Computed values

| Formula | Space group | System | Theory | Remark | Result | expt. |
|---|---|---|---|---|---|---|
| Ga₄Al₂N₅P | Cm | - | HSE12s | - | calculated widest gap near the Fermi level 1.019 eV; calculated gap between filled and empty levels 1.019 eV | - |
| Zn₃Se₂Te | C222 | Fe-on-Zn substitution (next to 3 Se and 1 Te), site fraction 1/12 | HSE | - | calculated widest gap near the Fermi level 1.976 eV; calculated gap between filled and empty levels 1.976 eV; net spin moment of the cell 4 μB; largest spin moment on one atom 3.594 μB | - |
| ordered In₀.₆₂₅Ga₀.₃₇₅Se₀.₆₂₅S₀.₃₇₅ | P3m1 | - | DD-r2SCANH | - | calculated widest gap near the Fermi level 1.710 eV; calculated gap between filled and empty levels 1.710 eV | - |
| ordered In₀.₆₂₅Ga₀.₃₇₅Se₀.₈₇₅S₀.₁₂₅ | P1 | - | vdW-DF3-opt1 | - | calculated widest gap near the Fermi level 0.391 eV; calculated gap between filled and empty levels 0.391 eV | - |
| rhombohedral cadmium metastannate | - | - | DD-PBE0 | - | calculated widest gap near the Fermi level 3.313 eV; calculated gap between filled and empty levels 3.313 eV | band gap 3.07 eV (ilmenite) |
| Tl2PtCl6 | Fm-3m | Te substituting for Cl, 1 in 24 | HSE | doubtful | calculated widest gap near the Fermi level 1.065 eV; calculated gap between filled and empty levels 1.065 eV; net spin moment of the cell 1 μB; largest spin moment on one atom 0.464 μB | - |
| ordered Mg₀.₂Cd₀.₄Hg₀.₄S | I4̄m2 | Sb-on-Mg substitution, site fraction 1/5 | HSE | - | calculated widest gap near the Fermi level 1.231 eV; calculated gap between filled and empty levels 0.000 eV | - |
| B3 beryllium selenide | - | Co-on-Be substitution, site fraction 1/16 | HSE | - | calculated widest gap near the Fermi level 2.859 eV; calculated gap between filled and empty levels 2.859 eV; net spin moment of the cell 3 μB; largest spin moment on one atom 2.529 μB | undoped BeSe (adamantine, F-43m): band gap 4.3 eV (300 K) |